wurtzite-type GaN with calcium substituted on 16.7% and hafnium on 16.7% of the cation sites ((0001) film, +2% biaxial strain, one Ga32Ca8Hf8N48 SQS, lowest-barrier unconstrained switching path found, 48 f.u.) was studied in r2SCAN+rVV10 (remark: not checked against measurements), where its ferroelectric switching energy barrier equals 61.0 meV per formula unit. Al–Ti co-doped polar o-phase Hf0.5Zr0.5O2 (Pca2_1) with Al on 6.25% and Ti on 3.12% of cation sites, compensated by vacancies on 1.56% of O sites (zero external stress, single Zr15Hf14Al2TiO63 SQS cell, concerted ferroelectric switching via tetragonal geometry) was studied in r2SCAN+rVV10 (remark: not checked against measurements; the tetragonal structure is distorted), where its ferroelectric switching energy barrier equals 55.5 meV per formula unit, its energy of the switched state relative to the initial state, with the dopant sites unchanged equals 44.1 meV per formula unit and its half the switched polarization along c equals 42.6 μC cm⁻². wz-Zn0.67Mg0.33O alloyed with Se at an anion fraction of 2.08% (zero stress, one Zn32Mg16O47Se SQS supercell, coherent switching path through the planar layered-hexagonal structure) was studied in HSE06 on r2SCAN+rVV10 geometries (remark: not checked against measurements), where its ferroelectric switching energy barrier equals 86.9 meV per formula unit. Within HSE06 on r2SCAN+rVV10 geometries, polar orthorhombic (Pca21) Hf0.5Zr0.5O2 with Ba on 6.25% of the cation sites and W on 6.25% of the cation sites (stress-free, one quasi-random Hf14Zr14Ba2W2O64 cell, uniform polarization reversal with the polar and spacer layers swapping roles) (remark: not checked against measurements) is found to have a ferroelectric switching energy barrier of 17.6 meV per formula unit. Within PBEsol, wurtzite-type AlN containing Zr at 6.25% of cation sites and charge-balancing cation vacancies at 2.08% of cation sites (film orientation (0001), biaxial strain +3%, one Al44Zr3N48 SQS, switching path: uniform, via layered hexagonal) (remark: not checked against measurements) is found to have a ferroelectric switching energy barrier of 112.6 meV per formula unit, an energy of the switched state relative to the initial state, with the dopant sites unchanged of 0.1 meV per formula unit and a half the switched polarization along c of 107.3 μC cm⁻². Within LDA, the polar Pca2₁ phase of Hf0.5Zr0.5O2 with 6.25 cat.% Er and compensating vacancies on 1.56% of O sites (uniform cation-plane-crossing switching path through Pbcm (oxygen crosses), (001) film, ε_biax = 0%, one quasirandom Hf15Zr15Er2O63 cell) (remark: not checked against measurements) is found to have a ferroelectric switching energy barrier of 150.3 meV per formula unit, an energy of the switched state relative to the initial state, with the dopant sites unchanged of 2.8 meV per formula unit and a half the switched polarization along c of 66.4 μC cm⁻². polar orthorhombic (Pca21) Hf0.5Zr0.5O2 with Mg on 3.12% of the cation sites and W on 3.12% of the cation sites (0 GPa, one Hf15Zr15MgWO64 quasirandom supercell, spatially uniform +P to −P switching, cross-plane oxygen motion through Pbcm) was studied in LDA (remark: not checked against measurements), where its ferroelectric switching energy barrier equals 145.6 meV per formula unit, its energy of the switched state relative to the initial state, with the dopant sites unchanged equals 0.0 meV per formula unit and its half the switched polarization along c equals 67.7 μC cm⁻². the polar Pca2₁ phase of HfO2 with 6.25 cat.% Lu and compensating vacancies on 1.56% of O sites ((111) thin film, in-plane biaxial strain 0%, one Hf30Lu2O63 quasirandom supercell, homogeneous ferroelectric switching with the path passing through the tetragonal polymorph) was studied in r2SCAN+rVV10 (remark: not checked against measurements), where its ferroelectric switching energy barrier equals 67.9 meV per formula unit, its energy of the switched state relative to the initial state, with the dopant sites unchanged equals 11.5 meV per formula unit, its half the switched polarization along c equals 49.8 μC cm⁻² and its spontaneous polarization along the film normal equals 29.0 μC cm⁻².